Simulation summary

Measurements on MgAlO(BO3) (Pnma) find a density of 3.5 g/cm³ (sinhalite). MgAlO(BO3) (space group No. 62) was studied in DFT-r2SCAN, where its D_calc equals 3.36 g/cc, its energy above the lowest-energy combination of other phases equals 25 meV/atom and its cohesive energy per atom equals 6.27 eV per atom. Within DFT-r2SCAN, YCu4P2 (space group No. 136) is found to have a net spin moment of 0.0 μ_B/atom. MgMoO4·H2O (space group No. 2) was studied in DFT-r2SCAN, where its heat of formation equals -2.0 eV per atom. Within DFT-r2SCAN, HfCu6Al6 (space group No. 71) is found to have an intermediate-to-maximum principal plasma frequency ratio of 0.84, a flat-surface solar absorptance of 38 %, a luminous transmittance in daylight (10 nm film) of 21 %, a quasi-static Q_LSPR (−ε_1/ε_2) at 633 nm of 0.09, a R(633 nm) of 58 % and a reflectivity difference ΔR between polarisations at λ = 633 nm of 10 points. LaZrSbO6 (space group No. 149) was studied in r2SCANh, where its clamped-ion dielectric permittivity ε(∞) equals 3.71, its lowest optical phonon frequency at Γ equals 99 cm-1 and its maximum zone-center phonon frequency with LO-TO splitting equals 706 cm-1. Within DFT-HSE06, lithium indium diphosphate (space group No. 4) is found to have a net spin moment of 0.0 μ_B/atom. Within DFT-r2SCAN, Ti3SiO (space group No. 63) is found to have a D_calc of 4.81 g/cc, an energy above the lowest-energy combination of other phases of -15 meV/atom, a cohesive energy per atom of 5.91 eV per atom and a total density of states (TDOS) at E_F of 0.38 per eV per atom. Y5Au2 (space group No. 15) was studied in DFT-r2SCAN, where its heat of formation equals -0.6 eV per atom. Ag2HgSiTe2Se2 (space group P1) (no spin) was studied in HSEsol, where its heat of formation equals -0.3 eV per atom. Within AMSET without the carriers' screening of phonons (r2SCAN's bands fitted to HSE06's, with spin-orbit coupling), rock-salt MgSe (space group Fm-3m) is found to have a polar optical phonon (POP) fraction of intrinsic hole scattering at 600 K of 94 %, a ratio of the maximum p-type power factor along the best axis to the worst-axis power factor at the same carrier concentration (AMSET, 600 K) of 1.0, a maximum p-type power factor along the best axis at 600 K from AMSET of 9.0 μW/(cm K²), a hole conductivity σ_p from AMSET (10¹⁹ holes/cm³, 600 K) of 8 S/cm and an AMSET-calculated mobility at 600 K for a hole concentration of 10¹⁹ cm⁻³ of 5 cm²/Vs. Ag2ZnSiS4 (space group No. 82) was studied in TASK, where its theoretical E_g,dir^TASK − E_g,fund^TASK equals 0.16 eV. CaTiAs2 (space group No. 166) was studied in DFT-r2SCAN, where its λ⟨ω²⟩ (r2SCAN, with any SOC correction) equals 106 meV² and its logarithmically averaged phonon energy ħω_log equals 19.3 meV. GdNbRu2 (space group No. 225) was studied in DFT-r2SCAN, where its 1/α at 30.4 nm (TDDFT) equals 11.6 nm, its 1/α at 58.4 nm (TDDFT) equals 9.9 nm, its TD-DFT reflectivity R at λ = 30.4 nm equals 2.13 % and its TD-DFT reflectivity R at λ = 58.4 nm equals 8.4 %. The (1 1 1) surface plane of Y2GaS (space group No. 63) was studied in r2SCAN+rVV10, where its surface energy equals 1.1 J/m^2. BaCaTi2O6 (space group No. 38) was studied in DFT-HSE06, where its highest zone-centre vibrational wavenumber from HSE06, excluding the LO shift equals 831 cm-1, its HSE06 I_IR of the most intense line equals 3186 km/mol per formula unit, its total IR intensity per unit volume (HSE06) equals 106.40 km/mol per Å³, its relative contribution of the most intense peak to the total infrared intensity at the HSE06 level equals 23 % and its HSE06 frequency of the most intense IR mode equals 249 cm-1. Sr3Ga3N5 (space group No. 15) was studied in DFT-r2SCAN, where its net spin moment equals 0.0 μ_B/atom. Ag4Ga (space group No. 11) was studied in DFT-r2SCAN, where its net spin moment equals 0.0 μ_B/atom. Within DFT-r2SCAN, Y3Te2S2 (space group C2/m) is found to have a heat of formation of -2.0 eV per atom. CrTiSbO6 (space group P42nm) was studied in r2SCAN+U, for one domain at 0 K, where its magnitude of the longitudinal piezoelectric coefficient d_33 along c equals 1.3 pC/N. Within DFT-r2SCAN, YCo9Si2 (space group No. 141) is found to have a modulus of elasticity in shear of 61 GPa and a Young modulus of 162 GPa. Na2Ni3O5 (space group No. 2) was studied in Meep, on r2SCAN+U with the gap of HSE06, where its ER of the wire-grid polarizer (WGP) at 365 nm equals 9.2 dB and its WGP transmission T (λ = 365 nm) equals 80 %. Nb3W2Mo4 (space group P-3m1) was studied in vdW-DF3-opt2, where its mean atomic volume equals 16 Å3/atom. The (2 0 -1) surface plane of Bi4O4Se3 (space group No. 8) was studied in DFT-r2SCAN (remark: may be polar), where its surface energy equals 0.4 J/m^2. ordered CdGe0.5Si0.5P2 (space group No. 82) was studied in DFT-r2SCAN, where its largest principal value of the r2SCAN BTE lattice thermal conductivity tensor at 300 K equals 13.29 W m⁻¹ K⁻¹.